Within r2SCAN+rVV10, one K atom on a free-standing trigonal-prismatic (1H) WSe$_{2}$ monolayer with two adjacent Se top-bottom pairs missing (at the transition state for passing through) is found to have an out-of-plane distance from the center plane of the sheet of 0.04 Å, a Bader effective charge of K, positive for electron loss of 0.71 e, a local magnetic moment on the K atom from Hirshfeld partitioning of 0.01 μB, a net spin magnetization of 1 μB, a nearest-neighbor K–W distance of 2.85 Å and a nearest-neighbor K–Se distance of 3.23 Å.
Sc adatom on free-standing N-doped monovacancy graphene, with the 3 atoms around the C vacancy replaced by N (where it lands) was studied in r2SCAN+rVV10 (remark: this method missed its lab check; an electronic state is unsure), where its out-of-plane distance from the center plane of the sheet equals 1.41 Å.
Within r2SCAN+rVV10, Al adatom on a free-standing 1H-MoTe$_{2}$ monolayer with a V_Te2 column vacancy (top and bottom Te of the same column missing) (at its deepest site) is found to have an out-of-plane distance from the center plane of the sheet of 0.00 Å, a Bader effective charge of Al, positive for electron loss of 1.15 e, a local magnetic moment on the Al atom from Hirshfeld partitioning of 0.05 μB, a net spin magnetization of 1 μB and a nearest-neighbor Al–Mo distance of 2.55 Å.
Within r2SCAN+rVV10, one Sr atom on free-standing monolayer 1H-MoS2 with one Mo vacancy (where it lands) (remark: this method missed its lab check) is found to have an out-of-plane distance from the center plane of the sheet of 3.31 Å.
Within r2SCAN+rVV10, one Rh atom on free-standing pristine graphene, at 4% biaxial tension (at the transition state for passing through) is found to have an out-of-plane distance from the center plane of the sheet of 0.14 Å, a Bader effective charge of Rh, positive for electron loss of 0.60 e, a local magnetic moment on the Rh atom from Hirshfeld partitioning of 0.38 μB, a net spin magnetization of 1 μB, a nearest-neighbor Rh–C distance of 1.92 Å and an energy required to deform the sheet of 12.12 eV.
Within r2SCAN+rVV10, one Pb atom on free-standing monolayer 1H-WS2 with two neighbouring empty S columns (where it lands) (remark: this method missed its lab check) is found to have an out-of-plane distance from the center plane of the sheet of 2.50 Å.
single Fe atom on unsupported graphene with a six-carbon hole (one ring) functionalized with F, one per rim atom on all 6 rim atoms (where it lands) was studied in r2SCAN+rVV10 (remark: this method missed its lab check), where its out-of-plane distance from the center plane of the sheet equals 1.90 Å.
Within r2SCAN+rVV10, one Ta atom on defect-free freestanding single-layer 1T-TiS$_{2}$ (where it lands) (remark: this method missed its lab check) is found to have an out-of-plane distance from the center plane of the sheet of 2.23 Å.
Li adatom on free-standing 1H-MoS$_{2}$ monolayer with a θ = 21.8° 5-7 tilt GB featuring S-S bonds (where it lands) was studied in r2SCAN+rVV10 (remark: this method missed its lab check), where its out-of-plane distance from the center plane of the sheet equals 3.07 Å.
Within r2SCAN+rVV10, one Cr atom on free-standing graphene with a single C vacancy (at the transition state for passing through) is found to have an out-of-plane distance from the center plane of the sheet of 0.37 Å, a Bader effective charge of Cr, positive for electron loss of 1.20 e, a local magnetic moment on the Cr atom from Hirshfeld partitioning of 2.39 μB, a net spin magnetization of 2 μB, a nearest-neighbor Cr–C distance of 1.76 Å and an energy required to deform the sheet of 2.44 eV.
one Au atom on free-standing graphene with a single C vacancy, at 6% biaxial tension (at the transition state for passing through) was studied in r2SCAN+rVV10, where its out-of-plane distance from the center plane of the sheet equals 0.00 Å, its Bader effective charge of Au, positive for electron loss equals 0.45 e, its local magnetic moment on the Au atom from Hirshfeld partitioning equals 0.10 μB, its net spin magnetization equals 1 μB, its nearest-neighbor Au–C distance equals 1.89 Å and its energy required to deform the sheet equals 1.11 eV.
one Mo atom on free-standing monolayer 1H-WSe2 with two Se vacancies, one in each face and as close as they can be (where it lands) was studied in r2SCAN+rVV10 (remark: this method missed its lab check), where its out-of-plane distance from the center plane of the sheet equals 1.55 Å.